{"formula": "polar orthorhombic HfO2", "sg": "Pca2_1", "lab value": "HfO2 (phase not stated): formation enthalpy -1113.7 kJ/mol", "xc": "rSCAN", "remark": "doubtful: it includes the strain energy of another functional's geometry", "enthalpy of formation [eV atom⁻¹]": -3.9}